Simulation summary

Compound; Case; Functional; Distance between the Cu-Mo neighbours that the load stretches most (at the highest stress) [Å]; Radius of the largest void, to the nearest nucleus (at the highest stress) [Å]; Largest lateral slip between neighbouring atoms (at the highest stress) [Å]
Mo substituting for Cu at the Σ5 (210)[001] symmetric tilt grain boundary in fcc Cu; one Mo atom per 0.14 nm² of boundary, pulled along its normal at 0 K with the lateral lattice held, 30-site bicrystal 3.6 Å across at its narrowest with boundaries 12 Å apart, strain counted from the clean bicrystal's length; r²SCAN; 3.53; 2.4; 0.1